Calculated properties

r2SCAN+rVV10, with polar phonons by Feynman's polaron gives K2Sc2Se3S (Pm, monoclinic) a hole large-polaron effective mass of 0.708 m_e.